- GaSBr [Pmn21]: PBEsol+D3(BJ) electron band mass 0.32 mₑ
- K₂SeSnTe [P2₁/m, monoclinic]: r2SCAN electron band mass 0.36 mₑ
- BrF₂GeTl [P2₁/m, monoclinic]: LDA electron band mass 0.62 mₑ
- FrInO₂ [I-42d, tetragonal]: r2SCAN electron band mass 0.28 mₑ
- AuBr₅K₂ [I4mm, tetragonal]: MS1 (remark: doubtful) electron band mass 0.58 mₑ
- Na2TlPO4 [I-42m]: MS0 electron band mass 0.67 mₑ
- Sr2BiSbO6 [R3]: LDA electron band mass 0.97 mₑ
- HfSnO4 [I41/amd]: PBEsol electron band mass 0.35 mₑ